According to BEEF-vdW, In₃Ga₃PSb₅ (Pmm2) has an Im(ñ) at 193 nm of 2.258.